formula & case & theory & remark & result \\
\hline
α-quartz SiO2(0001) with a silanol number of 9.7 OH/nm² (all geminal) & etch step (*O)2SiF(OH) + HF(g) → (*O)2SiF2 + H2O(g) (HF replacing OH), 1.44 nm² slab model & transition-state theory on HSE06-D3(BJ)//r2SCAN+rVV10 with a CCSD(T) cluster correction & r2SCAN+rVV10 missed its lab check on barriers & base-10 logarithm of the reaction rate in s⁻¹ per unoccupied site, starting from the gaseous reactant at 1 Torr and 25 °C -10.1; base-10 logarithm of the reaction rate in s⁻¹ per unoccupied site, starting from the gaseous reactant at 1 Torr and 250 °C -4.9; base-10 logarithm of the reaction rate in s⁻¹ per unoccupied site, starting from the gaseous reactant at 1 Torr and 600 °C -2.1; base-10 logarithm of the first-order rate constant in s⁻¹ for reaction of the adsorbed reactant at 25 °C -7.2; base-10 logarithm of the first-order rate constant in s⁻¹ for reaction of the adsorbed reactant at 250 °C 1.1; base-10 logarithm of the first-order rate constant in s⁻¹ for reaction of the adsorbed reactant at 600 °C 5.5 \\
H-covered Si(110) & reaction SiH4(g) + H* → SiH3* + H2(g) (exchange with a surface group; the molecule's Si atom gives one of its own H atoms to the leaving group, and takes the surface's) at a surface Si atom, lateral cell area of 1.25 nm² & transition-state theory on HSE06-D3(BJ)//r2SCAN+rVV10 & not checked against measurements & log₁₀ of the rate of crossing the barrier from the gas, per free site, in s⁻¹, at p = 1 Torr and T = 400 °C -10.7; log₁₀ of the rate of crossing the barrier from the gas, per free site, in s⁻¹, at p = 1 Torr and T = 600 °C -6.9; log₁₀ of the rate of crossing the barrier from the gas, per free site, in s⁻¹, at p = 1 Torr and T = 800 °C -4.4; log₁₀ of the rate of crossing the barrier from the gas, per free site, in s⁻¹, at p = 1 Torr and T = 1000 °C -2.7 \\
β-ZrF4(100) with one ZrF4 adunit & ligand transfer F* + HCl → Cl* + HF, which hands Cl to the added Zr atom (originally bonded to 6 F), A = 1.54 nm² per surface cell & transition-state theory on rev-vdW-DF2//r2SCAN+rVV10 & r2SCAN+rVV10 missed its lab check on barriers; the products lie above the transition state; the saddle may be that of another motion & log10 of the rate per vacant site in s⁻¹ for barrier crossing from the gas phase, 1 Torr and 250 °C 4.7; log10 of the rate per vacant site in s⁻¹ for barrier crossing from the gas phase, 1 Torr and 350 °C 4.2; log10 of the first-order rate constant in s⁻¹ for reaction of the adsorbed reactant at 150 °C 11.0; log10 of the first-order rate constant in s⁻¹ for reaction of the adsorbed reactant at 250 °C 11.3; log10 of the first-order rate constant in s⁻¹ for reaction of the adsorbed reactant at 350 °C 11.5 \\
YF3(010) & ligand transfer F* + SiCl4 → Cl* + SiFCl3, which hands Cl to a top Y atom (originally bonded to 8 F), A = 1.66 nm² per surface cell & transition-state theory on r2SCAN+rVV10 & this method missed its lab check on barriers & log10 of the rate per vacant site in s⁻¹ for barrier crossing from the gas phase, 1 Torr and 150 °C -2.5; log10 of the rate per vacant site in s⁻¹ for barrier crossing from the gas phase, 1 Torr and 250 °C -1.8; log10 of the rate per vacant site in s⁻¹ for barrier crossing from the gas phase, 1 Torr and 350 °C -1.4; log10 of the first-order rate constant in s⁻¹ for reaction of the adsorbed reactant at 150 °C 2.9; log10 of the first-order rate constant in s⁻¹ for reaction of the adsorbed reactant at 250 °C 4.6; log10 of the first-order rate constant in s⁻¹ for reaction of the adsorbed reactant at 350 °C 5.8 \\
otherwise hydrogen-terminated Si(001) 2x1 surface & reaction Ge2H6(g) → GeH3* + GeH3* (dissociative adsorption; GeH3 goes to the Ge atom and GeH3 to the Si atom) at neighbouring atoms of two dimers in one row (bare Si and bare Ge), lateral cell area of 2.36 nm² & transition-state theory on rev-vdW-DF2//r2SCAN+rVV10 & r2SCAN+rVV10 missed its lab check on barriers & log₁₀ of the rate of crossing the barrier from the gas, per free site, in s⁻¹, at p = 1 Torr and T = 400 °C 2.0; log₁₀ of the rate of crossing the barrier from the gas, per free site, in s⁻¹, at p = 1 Torr and T = 600 °C 1.9; log₁₀ of the rate of crossing the barrier from the gas, per free site, in s⁻¹, at p = 1 Torr and T = 800 °C 1.9; log₁₀ of the rate of crossing the barrier from the gas, per free site, in s⁻¹, at p = 1 Torr and T = 1000 °C 1.9; log₁₀ of the first-order rate constant for reaction from the adsorbed state, in s⁻¹, at 400 °C 8.0; log₁₀ of the first-order rate constant for reaction from the adsorbed state, in s⁻¹, at 600 °C 9.0 \\
otherwise H-passivated 4H-SiC(0001) surface with bilayer-high steps & reaction H(g) + CH3* → CH2* + H2(g) (abstraction by a radical) at a surface C atom at a step's edge, neighbouring C site occupied by H, cell area 2.62 nm² & transition-state theory on ωB97M-V//r2SCAN+rVV10 & r2SCAN+rVV10 missed its lab check on barriers & log₁₀ of the rate of crossing the barrier from the gas, per free site, in s⁻¹, at p = 1 Torr and T = 1100 °C 3.9; log₁₀ of the rate of crossing the barrier from the gas, per free site, in s⁻¹, at p = 1 Torr and T = 1350 °C 4.2; log₁₀ of the rate of crossing the barrier from the gas, per free site, in s⁻¹, at p = 1 Torr and T = 1600 °C 4.4 \\
AlN(10-10), outermost Al atoms each bonded to one NH2, outermost N atoms each bonded to one H & reaction N-AlCl2* + NH3 → N-AlCl(NH2)* + HCl (co-reactant's ligand exchange; following N-H* + AlCl3 → N-AlCl2* + HCl; the grafted Al is bonded to one N and two NH2 of the surface), lateral cell area of 0.93 nm² & transition-state theory on rev-vdW-DF2//r2SCAN+rVV10 & r2SCAN+rVV10 missed its lab check on barriers; a higher saddle may lie on the way; the products lie above the transition state & log₁₀ of the rate of crossing the barrier from the gas, per free site, in s⁻¹, at p = 1 Torr and T = 100 °C -4.5; log₁₀ of the rate of crossing the barrier from the gas, per free site, in s⁻¹, at p = 1 Torr and T = 200 °C -3.2; log₁₀ of the rate of crossing the barrier from the gas, per free site, in s⁻¹, at p = 1 Torr and T = 300 °C -2.3; log₁₀ of the rate of crossing the barrier from the gas, per free site, in s⁻¹, at p = 1 Torr and T = 400 °C -1.7; log₁₀ of the first-order rate constant for reaction from the adsorbed state, in s⁻¹, at 100 °C 0.7; log₁₀ of the first-order rate constant for reaction from the adsorbed state, in s⁻¹, at 200 °C 3.1 \\
clean RuAl(110) & etch step HF(g) → F (on 1 Al) + H (on 1 Al and 2 Ru) (HF breaking its H-F bond), A = 1.00 nm² per surface cell & transition-state theory on RPBE//r2SCAN+rVV10 & not checked against measurements; its electronic state is in doubt; r2SCAN+rVV10's magnetism here may be an artefact & log10 of the rate per vacant site in s⁻¹ for barrier crossing from the gas phase, 1 Torr and 250 °C 1.3; log10 of the rate per vacant site in s⁻¹ for barrier crossing from the gas phase, 1 Torr and 600 °C 2.2 \\
ZnF2(110) & ligand transfer F* + SiCl4 → Cl* + SiFCl3, which hands Cl to a top Zn atom (originally bonded to 5 F), A = 1.65 nm² per surface cell & transition-state theory on r2SCAN+rVV10 & this method missed its lab check on barriers & log10 of the rate per vacant site in s⁻¹ for barrier crossing from the gas phase, 1 Torr and 150 °C 2.2; log10 of the rate per vacant site in s⁻¹ for barrier crossing from the gas phase, 1 Torr and 250 °C 1.9; log10 of the rate per vacant site in s⁻¹ for barrier crossing from the gas phase, 1 Torr and 350 °C 1.8; log10 of the first-order rate constant in s⁻¹ for reaction of the adsorbed reactant at 150 °C 4.3; log10 of the first-order rate constant in s⁻¹ for reaction of the adsorbed reactant at 250 °C 5.8; log10 of the first-order rate constant in s⁻¹ for reaction of the adsorbed reactant at 350 °C 6.8 \\
Ge(100)-(2×1):Cl with one Cl on each dimer atom & etch step (*Ge)2GeCl2 + HCl(g) → (*Ge)GeCl3 + *GeH (HCl breaking the Ge-Ge back bond; once the site has reacted with 1 HCl), A = 1.28 nm² per surface cell & transition-state theory on HSE06-D3(BJ)//r2SCAN+rVV10 with a ωB97M-V cluster correction & r2SCAN+rVV10 missed its lab check on barriers; includes the strain of a crowded layer & log10 of the rate per vacant site in s⁻¹ for barrier crossing from the gas phase, 1 Torr and 25 °C -26.0; log10 of the rate per vacant site in s⁻¹ for barrier crossing from the gas phase, 1 Torr and 250 °C -13.6; log10 of the rate per vacant site in s⁻¹ for barrier crossing from the gas phase, 1 Torr and 600 °C -6.9; log10 of the first-order rate constant in s⁻¹ for reaction of the adsorbed reactant at 25 °C -19.9; log10 of the first-order rate constant in s⁻¹ for reaction of the adsorbed reactant at 250 °C -6.6 \\
H-covered GaN(0001) & reaction InCH3(g) + H* → InH(CH3)* (insertion in a surface bond) at a surface Ga atom, H on three top atoms in four, 1.05 nm² cell & transition-state theory on ωB97M-V//r2SCAN+rVV10 & not checked against measurements & log₁₀ of the rate of crossing the barrier from the gas, per free site, in s⁻¹, at p = 1 Torr and T = 900 °C 3.1; log₁₀ of the rate of crossing the barrier from the gas, per free site, in s⁻¹, at p = 1 Torr and T = 1100 °C 3.1; log₁₀ of the first-order rate constant for reaction from the adsorbed state, in s⁻¹, at 700 °C 3.2; log₁₀ of the first-order rate constant for reaction from the adsorbed state, in s⁻¹, at 900 °C 4.9; log₁₀ of the first-order rate constant for reaction from the adsorbed state, in s⁻¹, at 1100 °C 6.1 \\
β-Si3N4(0001) surface with 6.0 NH2 and 6.0 NH groups per nm² & etch step (*N)2(*NH)SiF + H2O(g) → (*N)2SiF(OH)···*NH2 (H2O adding across the Si-N back bond (to *NH)), A = 1.50 nm² per surface cell & transition-state theory on r2SCAN+rVV10 & this method missed its lab check on barriers & log10 of the rate per vacant site in s⁻¹ for barrier crossing from the gas phase, 1 Torr and 25 °C -18.4; log10 of the rate per vacant site in s⁻¹ for barrier crossing from the gas phase, 1 Torr and 250 °C -9.9; log10 of the rate per vacant site in s⁻¹ for barrier crossing from the gas phase, 1 Torr and 600 °C -5.2; log10 of the first-order rate constant in s⁻¹ for reaction of the adsorbed reactant at 25 °C -15.2; log10 of the first-order rate constant in s⁻¹ for reaction of the adsorbed reactant at 250 °C -4.0; log10 of the first-order rate constant in s⁻¹ for reaction of the adsorbed reactant at 600 °C 1.9 \\
otherwise clean GaAs(001)-c(4×4)α & reaction AsH3(g) + CH3* → AsH2* + CH4(g) (exchange with a surface group; the molecule's H atom bonds to the surface group's C atom, and the rest of the molecule stays on the surface) at a surface Ga atom, a neighbouring As bears H, the dimer is the middle one of its block, 1.28 nm² cell & transition-state theory on RPBE//r2SCAN+rVV10 & not checked against measurements & log₁₀ of the rate of crossing the barrier from the gas, per free site, in s⁻¹, at p = 1 Torr and T = 400 °C -8.6; log₁₀ of the rate of crossing the barrier from the gas, per free site, in s⁻¹, at p = 1 Torr and T = 550 °C -6.6; log₁₀ of the rate of crossing the barrier from the gas, per free site, in s⁻¹, at p = 1 Torr and T = 700 °C -5.2 \\
otherwise adsorbate-free GaP(001) in the 2×4 mixed-dimer structure & reaction H2(g) + CH3* → H* + CH4(g) (exchange with a surface group; the molecule's H atom bonds to the surface group's C atom, and the rest of the molecule stays on the surface) at a surface Ga atom, neighbouring P site occupied by H, cell area 2.36 nm² & transition-state theory on HSE06-D3(BJ)//r2SCAN+rVV10 & not checked against measurements & log₁₀ of the rate of crossing the barrier from the gas, per free site, in s⁻¹, at p = 1 Torr and T = 400 °C -8.8; log₁₀ of the rate of crossing the barrier from the gas, per free site, in s⁻¹, at p = 1 Torr and T = 550 °C -6.4; log₁₀ of the rate of crossing the barrier from the gas, per free site, in s⁻¹, at p = 1 Torr and T = 700 °C -4.8 \\
amorphous InGaZnO4 with 6.9 OH per nm² & reaction O-Ta(NtBu)(NEt2)2* + H2O → O-Ta(NtBu)(NEt2)(OH)* + HNEt2 (co-reactant's ligand exchange; following O-H* + Ta(NtBu)(NEt2)3 → O-Ta(NtBu)(NEt2)2* + HNEt2; the grafted Ta is bonded to two O of the surface), 1.16 nm² cell & transition-state theory on r2SCAN+rVV10 & this method missed its lab check on barriers; a higher saddle may lie on the way; one patch of a glass that a learned potential made; the reference surface relaxed to a lower form & log₁₀ of the rate of crossing the barrier from the gas, per free site, in s⁻¹, at p = 1 Torr and T = 200 °C 3.9; log₁₀ of the rate of crossing the barrier from the gas, per free site, in s⁻¹, at p = 1 Torr and T = 300 °C 3.6; log₁₀ of the rate of crossing the barrier from the gas, per free site, in s⁻¹, at p = 1 Torr and T = 400 °C 3.4; log₁₀ of the first-order rate constant for reaction from the adsorbed state, in s⁻¹, at 100 °C 2.5; log₁₀ of the first-order rate constant for reaction from the adsorbed state, in s⁻¹, at 200 °C 4.6; log₁₀ of the first-order rate constant for reaction from the adsorbed state, in s⁻¹, at 300 °C 6.0 \\
hydroxylated β-Ga2O3(010), with 5.8 terminal OH and 5.8 bridging OH per nm² & reaction O-H* + ZnMe2 → O-ZnMe* + CH4 (first ligand exchange), 1.37 nm² cell & transition-state theory on ωB97M-V//r2SCAN+rVV10 & r2SCAN+rVV10 missed its lab check on barriers & log₁₀ of the rate of crossing the barrier from the gas, per free site, in s⁻¹, at p = 1 Torr and T = 300 °C 4.6; log₁₀ of the rate of crossing the barrier from the gas, per free site, in s⁻¹, at p = 1 Torr and T = 400 °C 4.2; log₁₀ of the first-order rate constant for reaction from the adsorbed state, in s⁻¹, at 100 °C 8.4; log₁₀ of the first-order rate constant for reaction from the adsorbed state, in s⁻¹, at 200 °C 9.4; log₁₀ of the first-order rate constant for reaction from the adsorbed state, in s⁻¹, at 300 °C 10.0; log₁₀ of the first-order rate constant for reaction from the adsorbed state, in s⁻¹, at 400 °C 10.5 \\
clean Pd(111) & etch step NF3(g) → F (on 3 Pd) + NF2 (on 1 Pd) (NF3 breaking its N-F bond), A = 1.05 nm² per surface cell & transition-state theory on rev-vdW-DF2//r2SCAN+rVV10 & not checked against measurements; its electronic state is in doubt & log10 of the rate per vacant site in s⁻¹ for barrier crossing from the gas phase, 1 Torr and 25 °C 3.7; log10 of the rate per vacant site in s⁻¹ for barrier crossing from the gas phase, 1 Torr and 250 °C 3.1; log10 of the rate per vacant site in s⁻¹ for barrier crossing from the gas phase, 1 Torr and 600 °C 3.0; log10 of the first-order rate constant in s⁻¹ for reaction of the adsorbed reactant at 25 °C 11.2; log10 of the first-order rate constant in s⁻¹ for reaction of the adsorbed reactant at 250 °C 11.9 \\
otherwise clean InP(001)-2×4 with mixed dimers & reaction AsH3(g) + Cl* → AsH2* + HCl(g) (exchange with a surface group; the molecule's H atom bonds to the surface group's Cl atom, and the rest of the molecule stays on the surface) at a surface In atom, a neighbouring P bears H, 2.77 nm² cell & transition-state theory on r2SCAN+rVV10 & not checked against measurements; the barrier may be largely the molecule's release from another site; the products lie above the transition state & log₁₀ of the rate of crossing the barrier from the gas, per free site, in s⁻¹, at p = 1 Torr and T = 400 °C -1.2; log₁₀ of the rate of crossing the barrier from the gas, per free site, in s⁻¹, at p = 1 Torr and T = 550 °C -0.6; log₁₀ of the rate of crossing the barrier from the gas, per free site, in s⁻¹, at p = 1 Torr and T = 700 °C -0.1; log₁₀ of the first-order rate constant for reaction from the adsorbed state, in s⁻¹, at 400 °C 5.0; log₁₀ of the first-order rate constant for reaction from the adsorbed state, in s⁻¹, at 550 °C 6.2; log₁₀ of the first-order rate constant for reaction from the adsorbed state, in s⁻¹, at 700 °C 7.0 \\
clean Cu(111) & etch step CH3F(g) → CH3 (on 3 Cu) + F (on 3 Cu) (CH3F breaking its C-F bond), A = 0.88 nm² per surface cell & transition-state theory on RPBE//r2SCAN+rVV10 & not checked against measurements & log10 of the rate per vacant site in s⁻¹ for barrier crossing from the gas phase, 1 Torr and 25 °C -23.7; log10 of the rate per vacant site in s⁻¹ for barrier crossing from the gas phase, 1 Torr and 250 °C -11.8; log10 of the rate per vacant site in s⁻¹ for barrier crossing from the gas phase, 1 Torr and 600 °C -5.1 \\
clean Pt(111) & etch step SF6(g) → 3 F (each on 1 Pt) + SF3 (near the surface, with no covalent bond to it), where the SF3 is held as a cation (SF6 breaking its S-F bond), A = 1.07 nm² per surface cell & transition-state theory on rev-vdW-DF2//r2SCAN+rVV10 & not checked against measurements; a structure isn't fully relaxed; its electronic state is in doubt & log10 of the rate per vacant site in s⁻¹ for barrier crossing from the gas phase, 1 Torr and 25 °C -6.4; log10 of the rate per vacant site in s⁻¹ for barrier crossing from the gas phase, 1 Torr and 250 °C -1.6; log10 of the rate per vacant site in s⁻¹ for barrier crossing from the gas phase, 1 Torr and 600 °C 1.3; log10 of the first-order rate constant in s⁻¹ for reaction of the adsorbed reactant at 25 °C 1.2; log10 of the first-order rate constant in s⁻¹ for reaction of the adsorbed reactant at 250 °C 7.0 \\